Computed values

## boron and yttrium co-doped AlN, hexagonal BN-like polymorph with planarity enforced, 4.17% and 4.17% of cation sites respectively, no applied stress, one SQS realization with cell contents Al₄₄B₂Y₂N₄₈
r2SCAN+rVV10 results
Al effective coordination number: 4.4
mean bond length around Al: 1.939 Å
B effective coordination number: 3.0
mean bond length around B: 1.594 Å
Y effective coordination number: 4.8
mean bond length around Y: 2.172 Å

## sphalerite-structure AlN:(Ga,Y) with 8.33 at.% Ga and 8.33 at.% Y relative to all cations, no applied stress, one SQS realization with cell contents Al₄₀Ga₄Y₄N₄₈
r2SCAN+rVV10 results
Al effective coordination number: 4.0
mean bond length around Al: 1.900 Å
Y effective coordination number: 4.0
mean bond length around Y: 2.183 Å
Ga effective coordination number: 4.0
mean bond length around Ga: 1.960 Å

## sphalerite-structure AlN:(Mg,W) with 6.25 at.% Mg and 2.08 at.% W relative to all cations, no applied stress, one SQS realization with cell contents Al₄₄Mg₃WN₄₈
r2SCAN+rVV10 results
Al effective coordination number: 4.0
mean bond length around Al: 1.891 Å
Mg effective coordination number: 3.9
mean bond length around Mg: 2.034 Å
W effective coordination number: 4.0
mean bond length around W: 1.865 Å

## sphalerite-structure AlN:(B,Lu) with 4.17 at.% B and 4.17 at.% Lu relative to all cations, no applied stress, one SQS realization with cell contents Al₄₄B₂Lu₂N₄₈
r2SCAN+rVV10 results
Al effective coordination number: 4.0
mean bond length around Al: 1.892 Å
Lu effective coordination number: 4.0
mean bond length around Lu: 2.119 Å
B effective coordination number: 3.9
mean bond length around B: 1.675 Å

## beryllium and hafnium co-doped AlN, hexagonal BN-like polymorph with planarity enforced, 8.33% and 8.33% of cation sites respectively, no applied stress, one SQS realization with cell contents Al₄₀Be₄Hf₄N₄₈
r2SCAN+rVV10 results
Al effective coordination number: 4.5
mean bond length around Al: 1.940 Å
Be effective coordination number: 3.6
mean bond length around Be: 1.861 Å
Hf effective coordination number: 4.7
mean bond length around Hf: 2.056 Å

## zinc and hafnium co-doped Al₀.₇₅Sc₀.₂₅N, rocksalt phase, at 8.33% and 8.33% of the cation sites, respectively, no applied stress, one SQS realization with cell contents Al₂₈Sc₁₂Hf₄Zn₄N₄₈
r2SCAN+rVV10 results
Al effective coordination number: 5.8
mean bond length around Al: 2.069 Å
Sc effective coordination number: 5.8
mean bond length around Sc: 2.171 Å
Zn effective coordination number: 5.7
mean bond length around Zn: 2.189 Å

## sphalerite-structure AlN:(Ga,La) with 4.17 at.% Ga and 4.17 at.% La relative to all cations, no applied stress, one SQS realization with cell contents Al₄₄Ga₂La₂N₄₈
r2SCAN+rVV10 results
Al effective coordination number: 4.0
mean bond length around Al: 1.898 Å
La effective coordination number: 4.0
mean bond length around La: 2.295 Å
Ga effective coordination number: 4.0
mean bond length around Ga: 1.955 Å

## Pca2₁ ZrO₂ with 12.5% Al on cation sites, compensated by vacancies on 3.12% of O sites, epitaxial constraint: polar phase (001), biaxial strain +2%, orientation of lowest energy for this phase, 1 SQS, Zr₂₈Al₄O₆₂
r2SCAN+rVV10 results
remark: the best-oriented polar phase is strongly distorted
Al effective coordination number: 5.2
mean bond length around Al: 1.898 Å
Zr effective coordination number: 6.2
mean bond length around Zr: 2.130 Å
O effective coordination number: 3.0
mean bond length around O: 2.093 Å

## layered hexagonal (held flat) AlN with As on 4.17% of the anion sites, stress-free, Al48N46As2 cell
r2SCAN+rVV10 results
Al effective coordination number: 4.6
mean bond length around Al: 1.958 Å
N effective coordination number: 4.7
mean bond length around N: 1.954 Å
As effective coordination number: 4.8
mean bond length around As: 2.332 Å

## gallium and lutetium co-doped AlN, hexagonal BN-like polymorph with planarity enforced, 16.7% and 16.7% of cation sites respectively, no applied stress, one SQS realization with cell contents Al₃₂Ga₈Lu₈N₄₈
r2SCAN+rVV10 results
Al effective coordination number: 4.4
mean bond length around Al: 1.959 Å
Ga effective coordination number: 4.3
mean bond length around Ga: 2.002 Å
Lu effective coordination number: 4.8
mean bond length around Lu: 2.172 Å